Q: What does a mean-field microkinetic model on optB88-vdW//rev-vdW-DF2 (worse than guessing on published processes) give for thermal ALD of Ir on Ir(211) from Ir(hfac)(CO)2, then N2H4 (doses: 10 Pa for 2 s then 100 Pa for 10 s, with 5 s purges, hfac: hexafluoroacetylacetonate) (remark: this model missed its lab check; every site acts as a step edge in the model; the precursor already loosens a ligand as it lands; the model has no sink for the precursor's carbon, so any that stays limits growth; self-limited growth, with solid C favoured)?
A: The net per-cycle Ir growth at 200 °C is 0.84 atoms/nm² and the net per-cycle Ir growth at 300 °C is 2.5 atoms/nm².